Calculated properties

At the transition-state theory with Eckart tunneling on PBE0-D3(BJ)//ωB97X-D3(BJ) level, the gas-phase protolysis Pt(MeCp)(CH3)2Cl + HCl → Pt(MeCp)(CH3)Cl2 + CH4 (remark: the same calculation in ωB97M-V missed its lab check on rates) shows a log₁₀ of the rate coefficient in cm³ molecule⁻¹ s⁻¹ at 100 °C in the high-pressure limit of -30.9, a log₁₀ of the rate coefficient in cm³ molecule⁻¹ s⁻¹ at 200 °C in the high-pressure limit of -27.2, a log₁₀ of the rate coefficient in cm³ molecule⁻¹ s⁻¹ at 300 °C in the high-pressure limit of -24.8 and a log₁₀ of the rate coefficient in cm³ molecule⁻¹ s⁻¹ at 400 °C in the high-pressure limit of -23.0.